DFT results

Pt2Pb5 in R-3m, cell parameters taken from Pt2Sn5; DFT (PBEsol); density of electronic states g(E) within roughly 0.2 eV on either side of the Fermi level 0.420 states/eV per atom; Voigt–Reuss–Hill shear modulus 26.58 GPa; modulus of elasticity (Hill average) 74.56 GPa; c11 159.9 GPa; c12 116.4 GPa; c13 108.0 GPa